Simulation summary

At the transition-state theory with Eckart tunneling on ωB97M-V//ωB97X-D3(BJ) level, the gas-phase ligand exchange Ir(MeCp)(chd) + Al(CH3)3 → Ir(CH3)(chd) + Al(MeCp)(CH3)2 (chd: 1,3-cyclohexadiene) (remark: not checked against measurements; in ωB97M-V at 300 °C it's limited by the products' separation, so only an upper bound) shows a log₁₀ of the second-order rate constant (cm³ molecule⁻¹ s⁻¹) in the infinite-pressure limit at 100 °C of -34.6, a log₁₀ of the second-order rate constant (cm³ molecule⁻¹ s⁻¹) in the infinite-pressure limit at 200 °C of -29.0, a log₁₀ of the second-order rate constant (cm³ molecule⁻¹ s⁻¹) in the infinite-pressure limit at 300 °C of -25.4 and a log₁₀ of the second-order rate constant (cm³ molecule⁻¹ s⁻¹) in the infinite-pressure limit at 400 °C of -23.2.

At the transition-state theory on ωB97M-V//r2SCAN+rVV10 level, the reaction SiHCl3(g) → SiCl3* + H* (dissociative adsorption) at the two atoms of one dimer (bare Ge and bare Ge) on otherwise H-covered Si(001)-2×1 (2.36 nm² cell) (remark: r2SCAN+rVV10 missed its lab check on barriers) shows a log10 of the gas-surface reaction rate in s⁻¹ per free site at a reactant gas pressure of 1 Torr and 400 °C of -1.0, a log10 of the gas-surface reaction rate in s⁻¹ per free site at a reactant gas pressure of 1 Torr and 600 °C of -0.4, a log10 of the gas-surface reaction rate in s⁻¹ per free site at a reactant gas pressure of 1 Torr and 800 °C of 0.0, a log10 of the gas-surface reaction rate in s⁻¹ per free site at a reactant gas pressure of 1 Torr and 1000 °C of 0.3, a log10 of the surface reaction rate constant in s⁻¹, starting from the adsorbed state, at 400 °C of 7.0 and a log10 of the surface reaction rate constant in s⁻¹, starting from the adsorbed state, at 600 °C of 8.1.